Q: What does r2SCAN+U give for trigonal CoKO8Se2 (space group P-3)?
A: The atomic volume is 13.9 Å³ per atom.